Calculations on substitutional sulfur on the carbon site neighboring interstitial nitrogen in 4H-CSi (4H polytype, charge 0, spin 1/2, on the hexagonal site of C, about C1 symmetry, nucleus: N with 1 S at 1.59 Å and 2 Si at 1.71 to 1.73 Å, part of the defect, 3.07 Å from the atom with the most spin) with HSE06 (remark: this charge is never the stable one) yield a ¹⁴N isotropic hyperfine coupling constant of 0.55 MHz, an axial part b of the ¹⁴N hyperfine interaction (A∥ = a_iso + 2b) of 0.07 MHz, a net unpaired spin inside the atomic Voronoi polyhedron of 0.001 electrons and a local p-channel spin population (PAW-sphere projection) of -0.001 electrons. Calculations on substitutional iron on the nitrogen site in HfN (space group #225) (rich limits from the elemental reference phases or the onset of spontaneous vacancy formation, neglecting secondary compound phases) with RPBE on r2SCAN geometries (remark: not checked against measurements) yield a dissolution energy of Fe from bulk Fe (Hf-rich) of 2.77 eV and a dissolution energy of Fe from bulk Fe (N-rich) of 3.54 eV. With rev-vdW-DF2, we obtain for the Sc_Ru defect 2.2 Å beneath the CsCl-type RuSi(110) surface with mixed Ru/Si termination (remark: this method missed its lab check on pure metals) a substitution energy E_sub (Sc on the Ru site, elemental solid reference states) of 0.53 eV and a segregation energy relative to the equivalent site 4.2 Å below the surface (negative if this site is favored) of -0.67 eV. Calculations on HfO₂:La (Pca2₁, 6.25% cation-site substitution, 1.56% of O sites vacant for charge balance) (film orientation (111), biaxial strain +3%, one Hf₃₀La₂O₆₃ SQS, switching path: uniform, via tetragonal) with LDA (remark: not checked against measurements; probably an upper bound; the tetragonal structure is no minimum here, so the path may pass by others) yield a ΔE_sw (switching barrier) of 42.7 meV per formula unit. Calculations on a C atom (in C6H16HfN2; bonded to 3 H and N; one of 2 alike) of the adsorbed product of the step O-H* + O-Hf(NEtMe)3* → (O)2Hf(NEtMe)2* + HNEtMe (earlier: Hf(NEtMe)4 binds at O-H and loses NEtMe as HNEtMe) on α-cristobalite SiO₂(101) with 4.9 Q³ silanols/nm² (surface coverage 0.61 nm⁻²) with PBEsol ΔSCF on r2SCAN+rVV10 geometries (remark: not checked against measurements; the product may have lower forms) yield a core-level C 1s binding-energy shift relative to C bonded to 3 H and N in gaseous Hf(NEtMe)4, a mean over 4 such atoms of 0.42 eV. With RPBE//rev-vdW-DF2, we obtain for scission of surface-bound CH₃N(CH)CHCH into surface-bound CH₃NCH and C₂H₂ on the Co/Si termination of CoSi₂(110) an E_TS − E_IS, with the adsorbed reactant as initial state of 1.27 eV. With RPBE//rev-vdW-DF2, we obtain for CH₃* → CH₂* + H* on CH₃-precovered Rh(211) (7.5 CH₃/nm²) (surface cell area 1.07 nm²) (remark: an adsorbed state may be short-lived; the layer rearranges into a higher form than its reference, and a lower one may exist) a reverse barrier referenced to the products adsorbed separately of 0.62 eV. With HSE06 on r2SCAN geometries, we obtain for a Ga atom (bonded to 5 O; to 4 O without the defect; 3.20 Å from the defect) at an O vacancy (charge 0; the missing O was bonded to 2 In and 1 Ga; nearest metals In at 1.5 Å, In at 2.0 Å, Ga at 2.1 Å, Ga at 3.2 Å and Zn at 3.4 Å) in amorphous InGaZnO_x (In/Ga/Zn molar ratio 2/1/2) (remark: such values missed their lab check; a learned potential made the glass) a ⁷¹Ga quadrupolar coupling constant C_Q of 17.6 MHz. With r2SCAN+rVV10//rev-vdW-DF2, we obtain for the reaction Ti(N(CH3)2)3(Cp)* → Ti(N(CH3)2)2(Cp)* + N(CH3)2* on Si-terminated C54-TiSi2(111) precovered with 7.7 CH3 per nm² (surface cell area 1.82 nm²) (remark: the same calculation in rev-vdW-DF2 missed its lab check on clean surfaces' barriers; the barrier may be too high, as the path starts above the reactants' lowest state; the surface itself rearranges; the layer rearranges into a higher form than its reference, and a lower one may exist; it binds differently on the clean surface) a transition-state energy relative to that on the clean surface, both referenced to the gas phase of 1.91 eV. With HSE06, we obtain for a regular O atom near the interface of amorphous SiO2 on rutile SnO2(101) (1.9 Å into the amorphous SiO2 from interface 1, total charge +1, reaction: O-H → H on another O, sought towards the channel's middle) (remark: one path at one site in one model; a route with other bond changes is lower; not checked against measurements) an E_TS − E_IS of 1.08 eV and a reverse energy barrier of 0.33 eV. Calculations on an ordered monolayer of the amine C8H19N (R-NH2 → RNH2*, R = octyl) on bare WC(0001), ending in W (surface density 4.55 molecules per nm², 1 in each cell) with optB88-vdW on rev-vdW-DF2 geometries (remark: not checked against measurements; noisy by about 0.05 eV) yield a bare-substrate work function of 5.07 eV. Calculations on one CO2 molecule in hydrogenated amorphous silicon carbonitride (a-SiCN:H, 39 at.% H, Si₃₆N₂₂C₂₈H₅₄ cell) (at one cell's bottleneck, in a ring of 14 Si, 8 C and 6 N atoms, centred 1.98 Å from the nearest atom of the undisturbed glass, closest contact O to H 2.27 Å, at the transition state) with r2SCAN+rVV10 (remark: the glass is a bond-switching model; for the intact gas, which may also react with the glass) yield a sum of the net Bader charges of the molecule's atoms of -0.04 e, a maximum intramolecular bond distance of 1.169 Å, a Δr_max of the host atoms of 0.86 Å and a strain energy of the glass network of 0.22 eV. Calculations on substitutional nickel on the gallium site in CuAu-ordered AlAs₂Ga (space group #115) (chemically ordered alloy) with r²SCAN yield a Bader charge of the Ni atom in charge state 0 of 0.39 e, a Bader charge of the Ni atom in charge state -1 of 0.39 e and a Bader charge of the Ni atom in charge state -2 of 0.21 e. With r²SCAN, we obtain for interstitial C paired with Ti substituting for Co in Co (space group #225) (supercell of 108 sites, pair distance 2.05 Å, 4 shared host neighbours, C with 5 neighbouring Co) a change in relaxation volume upon pair formation of 1.2 Å³, a largest displacement among the host lattice atoms of 0.20 Å, a Ti Bader charge of 1.38 e, a shortest titanium-cobalt distance of 2.48 Å, a displacement of Ti from the ideal lattice site of 0.14 Å and a C Bader charge of -1.10 e. With PBE0-D3(BJ)/SMD//B3LYP-D4, we obtain for Al–N bond cleavage in Al(OH)₂(H₂O)-NHAl(OH)₂(H₂O) (a cluster model of AlN) by HF₂⁻ in aqueous solution (explicit solvation by 3 further H2O, 1 mol dm⁻³ etchant, mechanism in which the metal first coordinates the new ligand) (remark: this method missed its lab check; the metal has fewer neighbors than in many solids, so may react far more easily than its film; the metal may hold too few waters; ωB97M-V's barriers on metals are below measured ones; forms with a further bridge, which can be much lower, were left out) a log10 of the Eyring rate constant per bond (s⁻¹) at 25 °C and 1 M etchant of 5.7. Calculations on the aqueous conversion of [Ga(C5H10NO2S)(H2O)4]²⁺ (octahedral, singlet, ligand bound by 1 amine N and 1 carboxyl O) to [Ga(C5H10NO2S)(H2O)3]²⁺ (octahedral, singlet, ligand bound by 1 amine N, 1 carboxyl O and 1 thioether S) (balanced by liquid water; ligand, in any protonation state: L-methioninate) with PBE0-D3(BJ)/SMD//B3LYP-D4 with no outer waters (remark: not checked against measurements) yield a ΔG⦵ at 25 °C of -0.4 kJ mol⁻¹. Calculations on an O atom (bonded to 3 In; 3.83 Å from the defect) at interstitial H (charge -1; as H on metal; nearest metals Ga at 1.6 Å, In at 2.0 Å, Ga at 2.7 Å, In at 2.7 Å and Ga at 3.3 Å) in amorphous indium gallium oxide with an atomic In:Ga ratio of 1:1 with LAK on r2SCAN geometries (remark: such values missed their lab check; a learned potential made the glass; usually not the lowest form at this charge) yield a C_Q(¹⁷O) of 3.99 MHz. Calculations on an In atom (bonded to 5 O; to 6 O without the defect; 3.64 Å from the defect) at interstitial H (charge -1; as a hydroxyl; nearest metals In at 2.6 Å, In at 2.7 Å, In at 2.7 Å, In at 3.0 Å and In at 3.1 Å) in amorphous indium zinc oxide with an atomic In:Zn ratio of 5:1 with r²SCAN (remark: such values missed their lab check, which had only other elements; a learned potential made the glass; it may ionize in a larger cell; metals trap two of the electrons, and in HSE06 such forms are almost never as stable as charge +1; includes a lasting rearrangement of the glass) yield a quadrupole coupling constant C_Q of ¹¹⁵In of 192 MHz and an asymmetry parameter of the nuclear quadrupole interaction of 0.47. With transition-state theory on r2SCAN+rVV10, we obtain for the reaction Si-O + HBr → Si-Br + H-O of one molecule with one Si-O bond in HfSiO₄ in non-crystalline form (one representative site, d(Si–O) = 1.62 Å, ∠Si–O–Si = 138°, attacked Si bound to 4 O, leaving O to 2 Si) (remark: not checked against measurements; a learned potential made the glass; the search is unsure in glasses with a metal; rough, as the saddle's unstable mode wasn't resolved; no tunnelling or back reaction) a log₁₀ of the elementary-step rate constant in s⁻¹ once the molecule has reached the bond, at 400 °C of -2.1, a log10 per-bond rate (s⁻¹, equilibrated with 1 bar of gas, 400 °C) of -11.4, a log₁₀ of the elementary-step rate constant in s⁻¹ once the molecule has reached the bond, at 900 °C of 3.9 and a log10 per-bond rate (s⁻¹, equilibrated with 1 bar of gas, 900 °C) of -4.5. Calculations on substitutional iron on the cadmium site in CdMg₃Te₄ (space group #215) (chemically ordered alloy) with DD-RSH-CAM (remark: this method missed its lab check) yield a most positive stable charge of 1 e and a lowest stable charge state of 0.00 e. Calculations on substitutional manganese on the boron site in c-BN (charge -1, spin 5/2, about Td symmetry, nucleus: Mn with 4 N at 1.86 Å, part of the defect and with the most spin) with PBEsol on HSE06 geometries (remark: transition-metal guests' couplings missed their lab check; the orbital term is left out, and may be large) yield an A_iso(⁵⁵Mn) of -65.7 MHz and an axial hyperfine constant b(⁵⁵Mn) (A∥ = A_iso + 2b) of 0.00 MHz. Calculations on a Si dangling bond (backed by two Si and one Ge, a model of the Pb1 centre) with added Cl near the interface of SiO2 on Si0.75Ge0.25(001) strained to Si (1.0 Å into the Si0.75Ge0.25 from interface 1) with HSE06 (remark: one site in one model; its depth differs with its charge) yield a net spin magnetic moment in charge state 0 of 0.00 μ_B, a Cl–Si bond length, the shortest bond of the Cl atom, in charge state 0 of 2.079 Å and an IAO-based partial atomic charge on Cl at total charge 0 of -0.24 e. With r2SCAN-D4//PBE0-D3(BJ), we obtain for the gas-phase reaction [IrCl(CO)2]2 → 2 IrCl(CO)2 (remark: not checked against measurements) a dissociation enthalpy ΔH at 298 K of 218.0 kJ mol⁻¹. Calculations on the ligand transfer F* + SiBr4 → Br* + SiFBr3, which hands Br to a top Zr atom (originally bonded to 6 F) on β-ZrF₄(1̄11) surface (1.80 nm² surface cell) with transition-state theory on rev-vdW-DF2//r2SCAN+rVV10 (remark: r2SCAN+rVV10 missed its lab check on barriers) yield a base-10 logarithm of the forward rate per unoccupied site in s⁻¹, from the gas at 1 Torr, 150 °C of -7.7, a base-10 logarithm of the forward rate per unoccupied site in s⁻¹, from the gas at 1 Torr, 250 °C of -6.3, a base-10 logarithm of the forward rate per unoccupied site in s⁻¹, from the gas at 1 Torr, 350 °C of -5.3, a log10 k_ads→TS (s⁻¹) at 150 °C, adsorbed state as reactant of 0.3, a log10 k_ads→TS (s⁻¹) at 250 °C, adsorbed state as reactant of 2.4 and a log10 k_ads→TS (s⁻¹) at 350 °C, adsorbed state as reactant of 3.8.